First-principles data

According to binary-encounter-Bethe (BEB) theory on G0W0 levels//ωB97X-D3(BJ), gaseous MoMe6 (name: hexamethylmolybdenum) (remark: not checked against measurements) has a total electron impact ionisation cross-section at 10 eV of 0.373 Å², a total electron impact ionisation cross-section at 12 eV of 1.72 Å², a total electron impact ionisation cross-section at 15 eV of 5.03 Å², a total electron impact ionisation cross-section at 20 eV of 11.6 Å², a total electron impact ionisation cross-section at 30 eV of 20.2 Å² and a total electron impact ionisation cross-section at 50 eV of 26.5 Å².
According to r²SCAN, La on Si's site in TaSi2 in P6222 has a QTAIM atomic charge q(La) of 0.72 e, a La site moment, m(La) of 0 μ_B, a defect relaxation volume of 20.4 Å3, a closest La-Ta contact of 2.77 Å and a closest La-Si contact of 2.82 Å.